Formula & Space group & System & Functional & Remark & Result \\
\hline
monoclinic HfO$_2$ & P2$_1$/c, monoclinic & Sn–Sr complex (SnHf–SrHf) & PBE0 & some electrons of Sn_Hf–Sr_Hf(-4) may be the host's own & association energy for ($\mathrm{Sn_{Hf}}$-$\mathrm{Sr_{Hf}}$)[4−] from $\mathrm{Sn_{Hf}}$[2−] + $\mathrm{Sr_{Hf}}$[2−] (> 0 is attractive) -0.60 eV \\
rutile O$_2$Sn & P4$_2$/mnm, tetragonal & F–Sb complex (FO–SbSn) & HSE06 & - & association energy for ($\mathrm{F_{O}}$-$\mathrm{Sb_{Sn}}$)[2+] from $\mathrm{F_{O}}$[+] + $\mathrm{Sb_{Sn}}$[+] (> 0 is attractive) -0.62 eV \\
α-quartz GeO2 & P3121 & Hf on Ge's site next to Si on Ge's site & HSE06 & - & association energy for ($\mathrm{Hf_{Ge}}$-$\mathrm{Si_{Ge}}$)[+] from $\mathrm{Hf_{Ge}}$[+] + $\mathrm{Si_{Ge}}$[0] (> 0 is attractive) 0.03 eV; association energy for ($\mathrm{Hf_{Ge}}$-$\mathrm{Si_{Ge}}$)[0] from $\mathrm{Hf_{Ge}}$[0] + $\mathrm{Si_{Ge}}$[0] (> 0 is attractive) 0.08 eV \\
monoclinic ordered Hf$_{0.5}$Zr$_{0.5}$O$_2$ & Pc, monoclinic & Al–Sr complex (AlZr–SrHf), compositionally ordered alloy & r2SCAN & - & association energy for ($\mathrm{Al_{Zr}}$-$\mathrm{Sr_{Hf}}$)[3−] from $\mathrm{Al_{Zr}}$[−] + $\mathrm{Sr_{Hf}}$[2−] (> 0 is attractive) -0.02 eV \\